Calculated properties

PBEsol+D3 gives α-trisilicon tetranitride (P31c) (remark: doubtful: it includes the strain energy of another functional's geometry) a formation energy of -1.4 eV per atom. As measured, Si3N4 (P31c) has a formation enthalpy of -828.9 kJ/mol (α).